Computed values

the reaction Ru(acac)* + O* → Ru* + CH3C(O)2CHC(CH3)O* on Ru(0001), acac: acetylacetonate
functional: harmonic transition-state theory on RPBE//rev-vdW-DF2
remark: the saddle is only one stage's, and another may be higher; DFT didn't follow the whole path
log10 of the site-normalized forward rate constant in s⁻¹ at unit coverages, 200 °C: -12.8
log10 of the site-normalized forward rate constant in s⁻¹ at unit coverages, 300 °C: -8.6
log10 of the site-normalized forward rate constant in s⁻¹ at unit coverages, 400 °C: -5.7
common logarithm of the rate constant of the back reaction in s⁻¹ per site, at 300 °C and unit coverages: 7.7